When F trapped at a vacancy of C in orthorhombic molybdenum hemicarbide [No. 60] (F coordinated by 4 Mo and 2 C) is calculated with RPBE on rescaled r²SCAN geometries (remark: not checked against measurements), the ZPE-uncorrected E_bind(F_i–vacancy) with attraction taken as positive is 0.72 eV and the energy released when the vacancy captures an interstitial F atom (positive if exothermic, with r²SCAN zero-point correction) is 0.69 eV.
We ran r²SCAN on F trapped at a vacancy of N in hexagonal Al1 N1 Ti2 [No. 194] (nearest neighbors of F: 6 Ti) (remark: not checked against measurements) and found that its ZPE-uncorrected E_bind(F_i–vacancy) with attraction taken as positive is 1.13 eV and its interstitial F–vacancy binding energy including zero-point energy (positive = attractive) is 1.11 eV.
When F trapped at a vacancy in cubic columbium [No. 229] (nearest neighbors of F: 5 Nb) is calculated with PBEsol on rescaled r²SCAN geometries (remark: not checked against measurements), the ZPE-uncorrected E_bind(F_i–vacancy) with attraction taken as positive is 1.84 eV and the energy released when the vacancy captures an interstitial F atom (positive if exothermic, with r²SCAN zero-point correction) is 1.85 eV.